First-principles data

* orthorhombic Bi2S3: DD-RSH-CAM with spin-orbit coupling theoretical lowest direct band-to-band transition energy minus band gap in DD-RSH-CAM 0.02 eV
* NaBC (P-6m2): DD-RSH-CAM theoretical lowest direct band-to-band transition energy minus band gap in DD-RSH-CAM 0.91 eV
* NaCdCl3 (R-3): DD-RSH-CAM with spin-orbit coupling theoretical lowest direct band-to-band transition energy minus band gap in DD-RSH-CAM 0.09 eV
* NaLu2AuO4 (R-3m): DD-RSH-CAM with spin-orbit coupling theoretical lowest direct band-to-band transition energy minus band gap in DD-RSH-CAM 0.08 eV